First-principles data

PBE0-D3(BJ)//ωB97X-D3(BJ) gives the gas-phase ion-pair formation e⁻ + MoCp(OMe) → Mo(OMe)⁺ + Cp⁻ + e⁻ (remark: not checked against measurements) a thermochemical onset at 0 K of 9.51 eV.